the reaction OH* → H* + O* on Si/Ti-terminated Ti5Si3(0001) was studied in harmonic transition-state theory on RPBE//rev-vdW-DF2 (remark: the program warned about an electronic state), where its log10 of the forward rate coefficient in s⁻¹ at 200 °C equals 8.6, its log10 of the forward rate coefficient in s⁻¹ at 300 °C equals 9.4 and its log10 of the forward rate coefficient in s⁻¹ at 400 °C equals 9.9.
the reaction Al(N(CH3)2)3Cl* → Al(N(CH3)2)3* + Cl* on Al/Ru-terminated RuAl(110) was studied in harmonic transition-state theory on rev-vdW-DF2 (remark: this method missed its lab check on barriers), where its log10 of the forward rate coefficient in s⁻¹ at 200 °C equals 8.3, its log10 of the forward rate coefficient in s⁻¹ at 300 °C equals 9.2, its log10 of the forward rate coefficient in s⁻¹ at 400 °C equals 9.9 and its log10 of the site-normalized backward rate constant in s⁻¹ at unit coverages, 300 °C equals 5.6.
the elementary step SiH2Cl2* → SiH2Cl* + Cl* on the Ni/Si-terminated NiSi(111) surface precovered by 0.6 iPr-dad nm⁻² (1.54 nm² cell, iPr-dad: 1,4-diisopropyl-1,4-diazabutadiene) was studied in harmonic transition-state theory on optB88-vdW//rev-vdW-DF2 (remark: the same calculation in rev-vdW-DF2 missed its lab check on clean surfaces' barriers; the path may rise further; only an estimate, as no saddle converged), where its log10 of the forward rate coefficient in s⁻¹ at 200 °C equals 9.1, its log10 of the forward rate coefficient in s⁻¹ at 300 °C equals 9.6, its log10 of the forward rate coefficient in s⁻¹ at 400 °C equals 9.9, its log10 of the site-normalized backward rate constant in s⁻¹ at unit coverages, 300 °C equals -2.4 and its log10 of the reactive sticking coefficient at 300 °C, neglecting site blocking by the layer equals -1.4.
SiCl2I* → SiCl2* + I* on Si-terminated HfSi(210) (b < c < a) was studied in harmonic transition-state theory on RPBE//rev-vdW-DF2, where its log10 of the forward rate coefficient in s⁻¹ at 200 °C equals 11.8, its log10 of the forward rate coefficient in s⁻¹ at 300 °C equals 11.9, its log10 of the forward rate coefficient in s⁻¹ at 400 °C equals 12.0 and its log10 of the site-normalized backward rate constant in s⁻¹ at unit coverages, 300 °C equals 10.6.
Within harmonic transition-state theory on rev-vdW-DF2, Si2Cl6* → SiCl2SiCl3* + Cl* on the Si-terminated tetragonal MoSi2(112) surface with 3.2 N(CH3)2/nm² preadsorbed (periodic surface cell of 1.24 square nanometres) (remark: this method missed its lab check on clean surfaces' barriers; the barrier may be too low, as DFT didn't follow the whole path; may be too fast, as any rise to the separated fragments isn't counted) is found to have a log10 of the forward rate coefficient in s⁻¹ at 200 °C of 4.1, a log10 of the forward rate coefficient in s⁻¹ at 300 °C of 5.7, a log10 of the forward rate coefficient in s⁻¹ at 400 °C of 6.8 and a log10 of the reactive sticking coefficient at 300 °C, neglecting site blocking by the layer of -6.6.
Within harmonic transition-state theory on rev-vdW-DF2, the reaction Al(C2H5)(EtCp)* → Al(C2H5)* + (EtCp)* on Al/Ir-terminated IrAl(110) (remark: this method missed its lab check on barriers; an adsorbate's ring lies on the surface, and has nearly left its metal) is found to have a log10 of the forward rate coefficient in s⁻¹ at 200 °C of 9.4, a log10 of the forward rate coefficient in s⁻¹ at 300 °C of 10.2 and a log10 of the forward rate coefficient in s⁻¹ at 400 °C of 10.7.
Within harmonic transition-state theory on RPBE//rev-vdW-DF2, the reaction Ru(PhEt)(chd)* → Ru(cyclo[CH2CHCHCHCHCH])(PhEt)* + H* on Ru(0001) precovered with 7.5 CO per nm² (1.59 nm² cell, PhEt: ethylbenzene, chd: 1,3-cyclohexadiene) (remark: may be too fast, as any rise to the separated fragments isn't counted; the reactant is unbound in this method, so this means little) is found to have a log10 of the forward rate coefficient in s⁻¹ at 200 °C of 13.0, a log10 of the forward rate coefficient in s⁻¹ at 300 °C of 13.1 and a log10 of the forward rate coefficient in s⁻¹ at 400 °C of 13.1.
the MoO2(CH3)I* + H* → MoO2I* + CH4* step on the (111) surface of Mo was studied in harmonic transition-state theory on rev-vdW-DF2 (remark: this method missed its lab check on barriers), where its log10 of the forward rate constant in s⁻¹ at 200 °C, per site at unit coverages equals 3.3, its log10 of the forward rate constant in s⁻¹ at 300 °C, per site at unit coverages equals 5.1 and its log10 of the forward rate constant in s⁻¹ at 400 °C, per site at unit coverages equals 6.4.